Q: What does PBEsol+DMFT give for an Ir dopant on a Co site (site 1 of 2) in Al4Co2CuNi in Pmm2 (1 in every 8 substituted)?
A: The maximum dynamically screened moment of a d shell in the paramagnetic state is 0.176 μB and the largest unscreened (instantaneous) d-shell local moment is 1.336 μB.